Simulation summary

[Ba(C$_{2}$H$_{3}$O$_{2}$)(H$_{2}$O)$_{7}$]+ in water, dodecahedral, singlet, ligand bound by 1 carboxyl O; ligand, in any protonation state: acetate / B3LYP-D4/C-PCM with 12 explicit outer waters / mean bond length from Ba to the ligand's carboxyl O: 2.805 Å / mean bond length from Ba to water: 2.868 Å / number of hydrogen bonds donated to the outer waters: 12 / number of hydrogen bonds accepted from the outer waters: 8